substitutional F at the O site in amorphous InGaZnO4, where the host O had one 1.92 Å bond to Ga and three bonds to Zn of 1.94, 1.99 and 2.06 Å / HISS (remark: a learned potential made the glass; not checked against measurements; one site in one model) / (+1/-1) transition level below the conduction band: -0.52 eV